DFT results

1. Sr2AgAuSb2 (space group P-6m2): PBE volumetric mass density 6.913 g/cm³, average distance from each atom to its closest neighbor 3.013 Å, cell length a 4.778 Å, cell length c 8.789 Å, Sb-site bond length averaged over the 3 nearest neighbours 2.759 Å
2. La2GaAlO6 (space group P4/mcc): PBEsol volumetric mass density 6.964 g/cm³, average distance from each atom to its closest neighbor 2.024 Å, cell length a 5.389 Å, cell length c 7.726 Å
3. PbGe3 (space group P3m1): PBEsol volumetric mass density 6.545 g/cm³, average distance from each atom to its closest neighbor 2.547 Å, cell length a 4.204 Å, cell length c 21.13 Å, Pb-site bond length averaged over the 4 nearest neighbours 2.678 Å
4. TiRhAl2 (space group R-3m): PBE volumetric mass density 5.456 g/cm³, average distance from each atom to its closest neighbor 2.652 Å, cell length a 2.897 Å, Rh-site bond length averaged over the 12 nearest neighbours 2.740 Å
5. V3Sn3P8 (space group P-6), at 1 GPa: PBEsol volumetric mass density 4.221 g/cm³, average distance from each atom to its closest neighbor 2.360 Å, V-site bond length averaged over the 4 nearest neighbours 2.314 Å
6. TaAlCl8 (space group P2): PBE+D3(BJ) volumetric mass density 2.954 g/cm³, average distance from each atom to its closest neighbor 2.221 Å, cell length a 5.671 Å, unit-cell parameter b 8.083 Å, cell length c 6.033 Å, lattice angle β of the conventional cell 92.43 deg
7. ZrCoAs (space group F-43m): PBEsol volumetric mass density 7.785 g/cm³, average distance from each atom to its closest neighbor 2.498 Å, cell length a 5.769 Å, As-site bond length averaged over the 4 nearest neighbours 2.498 Å
8. SnCuAg2 (space group C2/m), at 0.5 GPa: PBEsol volumetric mass density 9.590 g/cm³, average distance from each atom to its closest neighbor 2.746 Å, Ag-site bond length averaged over the 3 nearest neighbours 2.666 Å
9. ordered Zr0.25Hf0.75SSe (space group P3m1): rev-vdW-DF2 volumetric mass density 6.231 g/cm³, average distance from each atom to its closest neighbor 2.602 Å, cell length a 3.682 Å, cell length c 24.31 Å, Hf-site bond length averaged over the 6 nearest neighbours 2.592 Å
10. ordered Hf0.5Zr0.5O2 (space group P-42_1m): PBE volumetric mass density 7.167 g/cm³, average distance from each atom to its closest neighbor 2.098 Å, cell length a 4.880 Å, cell length c 6.492 Å, Zr-site bond length averaged over the 6 nearest neighbours 2.117 Å
11. PbTi2Li4SiO10 (space group P-4m2): PBEsol volumetric mass density 4.275 g/cm³, average distance from each atom to its closest neighbor 1.829 Å, cell length a 6.693 Å, cell length c 4.498 Å, Pb-site bond length averaged over the 4 nearest neighbours 2.047 Å
12. Cr2CN (space group R-3m), spins alternating (11-20) planes: PBE volumetric mass density 6.232 g/cm³, average distance from each atom to its closest neighbor 2.018 Å